Calculations on monoclinic ZrSiGe (Pm) with DFT-LDA (remark: doubtful: it includes the strain energy of another functional's geometry) yield an energy of mixing from ZrSi2 and ZrGe2 in the Cmcm structure of 15.85 meV/atom.